Crystal & Space group & Functional & Cr orbital moment for magnetization along the a axis [Bohr magnetons] \\
\hline
chromium(III) fluoride & Pm-3m, cubic & r²SCAN+SOC & -0.029 \\